Simulation summary

formula & space group & case & theory & remark & result \\
\hline
Al3CuY3Si2(10-10) surface & P-62m & t_film = 5.9 Å & GGA-PBEsol & - & density of states within about 0.2 eV of the Fermi energy 0.320 states/eV per atom \\
BiTi2(100) surface & I4/mmm & t_film = 4.1 Å & DFT-LDA & - & density of states within about 0.2 eV of the Fermi energy 2.005 states/eV per atom \\
NiIr2Sc3(101) surface & P4/mmm & t_film = 9.0 Å & r²SCAN & - & density of states within about 0.2 eV of the Fermi energy 0.390 states/eV per atom \\
Rh3HfGe2(10-10) surface & P63/mmc & t_film = 3.7 Å & mTASK & - & density of states within about 0.2 eV of the Fermi energy 0.660 states/eV per atom \\
PdNbHf & - & (100) film, ≈8-Å-thick layer with the outermost Pd substituted by Pt, indices in the ordered crystal's lattice basis & r²SCAN & - & density of states within about 0.2 eV of the Fermi energy 0.779 states/eV per atom \\
Y2Ge5 & Pmmn & (100) surface, 3.9 Å film & HSE & - & density of states within about 0.2 eV of the Fermi energy 0.212 states/eV per atom \\
AuMgCa2(110) surface & P4/mmm & t_film = 5.1 Å & SG4 & doubtful & density of states within about 0.2 eV of the Fermi energy 0.910 states/eV per atom \\
WMnFeAl & F-43m & (110) surface, 8.2 Å film & r²SCAN & doubtful & density of states within about 0.2 eV of the Fermi energy 0.537 states/eV per atom; spin polarization around the Fermi energy -62.30 %; max. atomic spin moment ms 3.688 Bohr magnetons \\
Au2PdTi & Pmmn & - & r²SCAN & - & density of states within about 0.2 eV of the Fermi energy 0.601 states/eV per atom \\
In2Hf4BN(10-10) surface & P-3m1 & t_film = 14.4 Å & HSE & - & density of states within about 0.2 eV of the Fermi energy 0.382 states/eV per atom \\
NiYb & - & (010) film, about 10 Å thick, with Cu for the outermost Ni & r²SCAN & - & density of states within about 0.2 eV of the Fermi energy 0.519 states/eV per atom \\
Sc6As5Se(010) surface & C2/m & t_film = 17.2 Å & GGA-PBEsol & - & density of states within about 0.2 eV of the Fermi energy 0.301 states/eV per atom \\